{"formula": "MgGeP2", "sg": "I-42d", "xc": "TASK", "calculated excess of the least direct gap over the band gap in TASK [eV]": 0.15}
{"formula": "Rb2GeP2", "sg": "Ibam, #72", "xc": "TASK", "calculated excess of the least direct gap over the band gap in TASK [eV]": 0.32}
{"formula": "ZrSnO4", "sg": "Cmmm, #65", "xc": "TASK", "calculated excess of the least direct gap over the band gap in TASK [eV]": 0.00}
{"formula": "hexagonal yttrium indium oxide", "sg": "P63cm, #185", "xc": "TASK", "calculated excess of the least direct gap over the band gap in TASK [eV]": 0.24}
{"formula": "BeSiSb2", "sg": "I-42d, #122", "xc": "TASK", "calculated excess of the least direct gap over the band gap in TASK [eV]": 0.47}
{"formula": "MgZnTeS", "sg": "P3m1, #156", "xc": "TASK", "calculated excess of the least direct gap over the band gap in TASK [eV]": 0.19}
{"formula": "Zn2TiON2", "sg": "P21", "xc": "TASK", "calculated excess of the least direct gap over the band gap in TASK [eV]": 0.23}
{"formula": "CsGaS2-mC16", "xc": "TASK", "calculated excess of the least direct gap over the band gap in TASK [eV]": 0.03}